{"formula": "α-alumina", "sg": "R3̄c", "case": "vanadium atom occupying an aluminum lattice site, charge 0, spin 1, about C3 symmetry, nucleus: Al with 6 O at 1.85 to 1.99 Å, 2.69 Å from the atom with the most spin", "xc": "DFT-HSE06", "remark": "the isotropic part lacks core polarization", "²⁷Al principal hyperfine constant Aii (smallest in magnitude) [MHz]": 0.74, "intermediate-magnitude principal component of A(²⁷Al) [MHz]": -1.81, "principal ²⁷Al hyperfine coupling of largest magnitude [MHz]": -1.81}
{"formula": "wurtzite aluminum nitride", "case": "mercury atom occupying an aluminum lattice site, charge 0, spin 1/2, about C3v symmetry, nucleus: Al with 4 N at 1.89 to 1.90 Å, 2.78 Å from the atom with the most spin", "xc": "DFT-HSE06", "remark": "the isotropic part lacks core polarization", "²⁷Al principal hyperfine constant Aii (smallest in magnitude) [MHz]": 3.26, "intermediate-magnitude principal component of A(²⁷Al) [MHz]": 3.26, "principal ²⁷Al hyperfine coupling of largest magnitude [MHz]": 4.24}